Simulation summary

According to HSE06 hybrid DFT, a Nb-on-Zr substitution paired with a N-on-O substitution in monoclinic zirconium oxide (charge -1, spin 1/2, on the O site with 4 Zr at a mean 2.21 Å, about C1 symmetry, nucleus: Zr with 7 O at 2.05 to 2.28 Å, 3.43 Å from the atom with the most spin) (remark: not checked against measurements) has a C_Q(⁹¹Zr) of -21.3 MHz and an EFG asymmetry parameter η of 0.14.